1. [Ru(H2O)6]³⁺(aq) + C7H3NO4²⁻(aq) ⇌ [Ru(C7H3NO4)(H2O)3]⁺(aq) + 3 H2O, ligand, in any protonation state: dipicolinate: PBE0-D3(BJ)/SMD//B3LYP-D4 with no outer waters (remark: the same calculation in ωB97M-V/SMD missed its lab check; the method's mean absolute error on like measurements is 8.8 log units) log10 of the binding constant at 25 °C 39.0
2. displacement of 3 H2O from [Cu(H2O)6]²⁺(aq) by C4H2O4²⁻(aq) to form [Cu(C4H2O4)(H2O)3](aq), ligand, in any protonation state: maleate: ωB97M-V/SMD//B3LYP-D4 with no outer waters (remark: this method missed its lab check; the method's mean absolute error on like measurements is 8.1 log units) log10 of the binding constant at 25 °C 16.0, standard Gibbs energy of reaction at 25 °C -91.5 kJ/mol
3. aqueous equilibrium [Fe(CN)4(H2O)2]⁻ + CN⁻ ⇌ [Fe(CN)5(H2O)]²⁻ + H2O, ligand, in any protonation state: cyanide: PBE0-D3(BJ)/SMD//B3LYP-D4 with no outer waters (remark: the same calculation in ωB97M-V/SMD missed its lab check; the method's mean absolute error on like measurements is 8.8 log units) log10 of the binding constant at 25 °C 16.1
4. the aqueous equilibrium [Al(H2O)6]³⁺ + H2PO2⁻ ⇌ [Al(H2PO2)(H2O)5]²⁺ + H2O, ligand, in any protonation state: hypophosphite: DLPNO-CCSD(T)/CBS//B3LYP-D4 plus ωB97M-V/SMD solvation with no outer waters (remark: the same calculation in ωB97M-V/SMD missed its lab check; the method's mean absolute error on like measurements is 9.5 log units) log10 of the binding constant at 25 °C 13.9
5. C2H3N binding to [Ru(H2O)6]³⁺ in water (giving [Ru(C2H3N)(H2O)5]³⁺ + H2O), ligand, in any protonation state: acetonitrile: ωB97M-V/SMD//B3LYP-D4 with no outer waters (remark: this method missed its lab check; the method's mean absolute error on like measurements is 8.1 log units) log10 of the binding constant at 25 °C 4.0, standard Gibbs energy of reaction at 25 °C -22.7 kJ/mol
6. the aqueous equilibrium [Pd(H2O)4]²⁺ + C3H3N2⁻ ⇌ [Pd(C3H4N2)(OH)(H2O)2]⁺ + H2O, ligand, in any protonation state: pyrazole: r2SCAN-D4/SMD//B3LYP-D4 with no outer waters (remark: the same calculation in ωB97M-V/SMD missed its lab check; the method's mean absolute error on like measurements is 8.8 log units) log10 of the binding constant at 25 °C 33.5
7. [CeF3(H2O)5]+ + F- = [CeF4(H2O)4] + H2O (aqueous): r2SCAN-D4/SMD//B3LYP-D4 with no outer waters (remark: the same calculation in ωB97M-V/SMD missed its lab check; the method's mean absolute error on like measurements is 8.8 log units) log10 of the binding constant at 25 °C 19.5
8. aqueous-phase ligand substitution [BiF(H2O)7]²⁺ + F⁻ → [BiF2(H2O)5]⁺ + 2 H2O: ωB97M-V/SMD//B3LYP-D4 with no outer waters (remark: this method missed its lab check; the method's mean absolute error on like measurements is 8.1 log units) log10 of the binding constant at 25 °C 19.6, standard Gibbs energy of reaction at 25 °C -112.0 kJ/mol
9. aqueous equilibrium [La(H2O)9]³⁺ + Cl⁻ ⇌ [LaCl(H2O)7]²⁺ + 2 H2O: r2SCAN-D4/SMD//B3LYP-D4 with no outer waters (remark: the same calculation in ωB97M-V/SMD missed its lab check; the method's mean absolute error on like measurements is 8.8 log units) log10 of the binding constant at 25 °C 4.1
10. the aqueous equilibrium [Zn(H2O)6]²⁺ + C6H4NO2⁻ ⇌ [Zn(C6H4NO2)(H2O)4]⁺ + 2 H2O, ligand, in any protonation state: picolinate: LC-ωPBE-D3(BJ)/SMD//B3LYP-D4 with no outer waters (remark: the same calculation in ωB97M-V/SMD missed its lab check; the method's mean absolute error on like measurements is 8.8 log units) log10 of the binding constant at 25 °C 13.1
11. NH2OH binding to [Ce(H2O)8]³⁺ in water (giving [Ce(NH2OH)(H2O)7]³⁺ + H2O), ligand, in any protonation state: hydroxylamine: ωB97M-V/SMD//B3LYP-D4 with 12 explicit outer waters (remark: this method missed its lab check; the method's mean absolute error on like measurements is 1.8 log units) log10 of the binding constant at 25 °C 1.8, standard Gibbs energy of reaction at 25 °C -10.4 kJ/mol
12. the aqueous equilibrium [Ga(H2O)6]³⁺ + C2H2N3⁻ ⇌ [Ga(C2H3N3)(OH)(H2O)4]²⁺ + H2O, ligand, in any protonation state: 1,2,4-triazole: DLPNO-CCSD(T)/CBS//B3LYP-D4 plus ωB97M-V/SMD solvation with no outer waters (remark: the same calculation in ωB97M-V/SMD missed its lab check; the method's mean absolute error on like measurements is 9.5 log units) log10 of the binding constant at 25 °C 20.1